Calculated properties

Crystal & Space group & System & Functional & Remark & Result & measured \\
\hline
ordered W$_{0.5}$Mo$_{0.5}$O$_{2}$ & P$\bar{6}$m2, no. 187 & +1% uniaxial strain along [1-100] & PET-MAD-S 1.6+D3(BJ) (machine-learned potential) & - & frequency of the lowest Γ-point optical mode (negative values denote imaginary frequencies) 23.24 cm⁻¹ & - \\
cinnabar (HgS) & P3221 & -1.5% biaxial strain in the (10-10) plane & PBEsol+D3(BJ) & - & frequency of the lowest Γ-point optical mode (negative values denote imaginary frequencies) 51.85 cm⁻¹ & - \\
CdPb$_{3}$S$_{2}$Te$_{2}$ & Cmm2, no. 35 & - & SevenNet-0 (machine-learned potential) & - & frequency of the lowest Γ-point optical mode (negative values denote imaginary frequencies) -82.43 cm⁻¹ & - \\
Mg$_{2}$Si & Fm$\bar{3}$m, no. 225 & on the lattice of Mg2Ge & MS2 & - & frequency of the lowest Γ-point optical mode (negative values denote imaginary frequencies) 254.1 cm⁻¹ & - \\
In$_{3}$GaAlN$_{5}$ & Cm, no. 8 & - & MACE-MPA-0 (machine-learned potential) & - & frequency of the lowest Γ-point optical mode (negative values denote imaginary frequencies) 83.82 cm⁻¹ & - \\
BaPbTi$_{2}$S$_{6}$ & P4/mmm, no. 123 & - & PET-OMat-S (machine-learned potential) & - & frequency of the lowest Γ-point optical mode (negative values denote imaginary frequencies) -160.1 cm⁻¹ & - \\
Ge3Si3N8 & C2 & - & MACE-MPA-0 (machine-learned potential) & - & frequency of the lowest Γ-point optical mode (negative values denote imaginary frequencies) 173.7 cm⁻¹ & - \\
WAs & I4$_{1}$md, no. 109 & - & PET-MAD-S 1.6 (machine-learned potential) & - & frequency of the lowest Γ-point optical mode (negative values denote imaginary frequencies) 86.54 cm⁻¹ & - \\
Mn$_{6}$RuPdN$_{2}$ & P4/mmm, no. 123 & - & SevenNet-0 (machine-learned potential) & - & frequency of the lowest Γ-point optical mode (negative values denote imaginary frequencies) -114.1 cm⁻¹ & - \\
Al4PAs2Sb & Cm & - & PET-MAD-S 1.6+D3(BJ) (machine-learned potential) & - & frequency of the lowest Γ-point optical mode (negative values denote imaginary frequencies) 64.82 cm⁻¹ & - \\
Ti$_{2}$MoCu$_{3}$ & P3m1, no. 156 & - & EAM (force field) & doubtful: it relaxed to a cell whose proportions differ from the given one's by over 8% & frequency of the lowest Γ-point optical mode (negative values denote imaginary frequencies) 49.48 cm⁻¹ & - \\
ordered Mg$_{0.4}$Zn$_{0.6}$O & I$\bar{4}$m2, no. 119 & - & rigid-ion Morse (force field) & - & frequency of the lowest Γ-point optical mode (negative values denote imaginary frequencies) 98.52 cm⁻¹ & - \\
SrLaGaO$_{4}$ & I4mm, no. 107 & -1% biaxial strain in the (100) plane & DFT-PBEsol & - & frequency of the lowest Γ-point optical mode (negative values denote imaginary frequencies) 94.64 cm⁻¹; mean electronic dielectric constant ε$_{∞}$ 4.484 & unstrained SrLaGaO4 (tetragonal, I4/mmm): electronic permittivity 4.02 (along c, infrared reflectance) \\
Hg2SeTe & R3m & - & optB88-vdW & - & frequency of the lowest Γ-point optical mode (negative values denote imaginary frequencies) 13.49 cm⁻¹ & - \\
NiAs-type AuSn & - & - & DFT-PBE & - & frequency of the lowest Γ-point optical mode (negative values denote imaginary frequencies) 49.62 cm⁻¹ & - \\
Na2CO3 & C2/m & +1% biaxial strain in the (010) plane & DFT-PBE & - & frequency of the lowest Γ-point optical mode (negative values denote imaginary frequencies) -87.25 cm⁻¹; mean electronic dielectric constant ε$_{∞}$ 2.314; polarization-averaged long-wavelength refractive index 1.521 & unstrained Na2CO3 (C2/m): refractive index 1.535 (powder) \\
BAlAsSb & Pmm2, no. 25 & - & DFT-PBE & - & frequency of the lowest Γ-point optical mode (negative values denote imaginary frequencies) 76.23 cm⁻¹ & - \\
HfS2 & - & sheet & PET-OMat-S (machine-learned potential) & - & frequency of the lowest Γ-point optical mode (negative values denote imaginary frequencies) 124.7 cm⁻¹ & - \\
Pd$_{3}$CuSn$_{4}$ & P$\bar{3}$m1, no. 164 & on the lattice of Au3CuSn4 & DFT-PBE & - & frequency of the lowest Γ-point optical mode (negative values denote imaginary frequencies) 39.16 cm⁻¹ & - \\
H2CdGeO4 & Pm & - & DFT-PBEsol & - & frequency of the lowest Γ-point optical mode (negative values denote imaginary frequencies) 115.5 cm⁻¹ & - \\
K$_{4}$PbTe$_{3}$ & I4/mcm, no. 140 & - & PET-OMAD-S (machine-learned potential) & - & frequency of the lowest Γ-point optical mode (negative values denote imaginary frequencies) -56.17 cm⁻¹ & - \\
BiScO3 & R3c & - & DFT-PBE & - & frequency of the lowest Γ-point optical mode (negative values denote imaginary frequencies) 72.25 cm⁻¹ & - \\
Sn$_{2}$GeSiO$_{8}$ & I$\bar{4}$, no. 82 & - & rigid-ion Morse (force field) & - & frequency of the lowest Γ-point optical mode (negative values denote imaginary frequencies) 44.89 cm⁻¹ & - \\
CdCl2 & R-3m & -0.75% biaxial strain in the (0001) plane & rev-vdW-DF2 & - & frequency of the lowest Γ-point optical mode (negative values denote imaginary frequencies) 127.9 cm⁻¹ & - \\